{"formula": "Au3Zn3Si2", "sg": "Pmmm, #47", "case": "at 8 GPa", "xc": "DFT (PBEsol)", "remark": "doubtful: the k-mesh, or the interpolation on it, may be too coarse", "electronic DOS in a window of about ±0.2 eV centered on the Fermi energy [states/eV per atom]": 0.335}